* Y3PdIn2Al3 [P-62m]: r²SCAN (remark: metallic, and in good metals electrons carry most of the heat) carrier thermal conductivity at 300 K according to the Wiedemann–Franz law 24 W/m-K, Pugh's ductility index (B/G) 1.44, longitudinal speed of sound 5.29 km/s, transverse sound velocity 3.18 km/s, average sound velocity 3.51 km/s, characteristic Debye temperature Θ 374 K, κL,min 0.83 W/m-K
* Pt4 V1 Zn3 [P4/mmm, #123]: r²SCAN heat of formation -0.64 eV per atom
* Ca3 Ce2 N6 Pu1 [C2/m, #12]: r²SCAN number of electrons in occupied 5d states per Ce atom 1.7, normalized first moment of the occupied Ce 5d projected density of states about the VBM -2.47 eV, number of electrons in occupied 4f states per Ce atom 0.9, normalized first moment of the occupied Ce 4f projected density of states about the VBM -1.41 eV, number of electrons in occupied 6d states per Pu atom 1.7, normalized first moment of the occupied Pu 6d projected density of states about the VBM -2.53 eV
* Y1 Zn1 Zr1 [Cmcm, #63]: r²SCAN number of electrons in occupied 4d states per Y atom 2.5, yttrium 4d band centre (filled states only, Fermi level at zero) -1.70 eV, number of electrons in occupied 4d states per Zr atom 3.2, zirconium 4d band centre (filled states only, Fermi level at zero) -1.31 eV, number of electrons in occupied 3d states per Zn atom 9.9, zinc 3d band centre (filled states only, Fermi level at zero) -7.27 eV